DFT (r2SCAN) run on Nb₆NiSn₂ in #189 finished: CIELAB lightness L* = 79, color coordinate a* = 0.00, CIE b* = 4, C*ab = 4
r²SCAN+rVV10 run on Cs₂NaTlCl₄ in #10 finished: energy above the convex hull = 74 meV/atom, cohesive energy Ec = 3.22 eV/atom, volumetric mass density = 3.92 g/cc, formation energy per atom including spin-orbit coupling = -1.915 eV/atom